Computed values

Calculations on Re2GaC (P63/mmc) with hybrid DFT (HSE06) yield a cell volume per atom of 12.3 Å³ per atom. Calculations on ZrOHI (R-3m) (external pressure of 2 GPa) with r2SCAN+D3(BJ) yield a cell volume per atom of 15.3 Å³ per atom. With DFT (r2SCAN), we obtain for cubic CdSe (F-43m) (ε_biax = -1% in the (110) plane) a computed E_gap of 1.01 eV. In experiments on unstrained CdSe (sphalerite, F-43m), the band gap is 1.7 eV (300 K, direct). With PBEsol+U, we obtain for EuMg2Au (Cmcm) a magnetic moment of 1.81 μ_B/atom. Calculations on monoclinic AgCNS with DFT (r2SCAN) (remark: doubtful: it relaxed to a cell whose proportions differ from the given one's by over 8%) yield a static εr of 10.9. With hybrid DFT (HSE06), we obtain for HfZrGe2O8 (Cm) (on the lattice of HfTiGe2O8) a mean nearest-neighbour distance of 1.875 Å and a mean bond length between the Zr site and its 6 nearest neighbours of 2.049 Å. With hybrid DFT (HSE06), we obtain for Al4SbN3 (P21) a cell volume per atom of 14.3 Å³ per atom. Calculations on PdAuNiSn2 (P3m1) with hybrid DFT (HSE06) yield a lowest optical phonon frequency at Γ (imaginary shown as negative) of 60.93 cm⁻¹. Calculations on Ca3NP (P63/mmc) with r2SCAN50 yield a computed lowest direct band-gap energy E_dir of 3.623 eV. Calculations on Zr2VFe3 (R-3m) (external pressure of 16 GPa) with DFT-PBEsol yield a DOS within ~0.2 eV of EF of 0.941 states/eV per atom, a near-EF spin polarization of -19.79 % and a largest local spin magnetic moment μ_spin of 0.586 μB. With DFT (r2SCAN), we obtain for HfSnO4 (P-421m) a density of 8.090 g/cm³, a mean nearest-neighbour distance of 2.068 Å, a lattice parameter a of 4.799 Å, a cell parameter along the c axis of 6.438 Å and a mean bond length between the Sn site and its 6 nearest neighbours of 2.071 Å. With DFT-PBEsol, we obtain for Ca3Mg2Cu2As4 (P-3m1) a C33 of 87.31 GPa, a C44 of 41.26 GPa, a Poisson's ratio νH in the Hill approximation of 0.217, a vL (polycrystal) of 5.276 km/s, a polycrystalline shear wave velocity of 3.172 km/s and a θD^el of 379.4 K. With DFT (r2SCAN), we obtain for AgBC4N4 (P-43m) (-3% strain applied along the [001] axis) a cell volume per atom of 18.9 Å³ per atom. With DFT (LDA), we obtain for Y2O2Te (I4/mmm) (+1.6% uniaxial strain along [100]) a computed E_gap of 0.92 eV. Calculations on SrLaCu (Cmcm) with hybrid DFT (HSE06) yield a computed E_gap of 0.00 eV. With DFT-PBEsol, we obtain for La3YSc2Se3S3 (Cm) (in the La3YLu2Se3S3 lattice) a DOS within ~0.4 eV of EF of 0.508 states/eV per atom.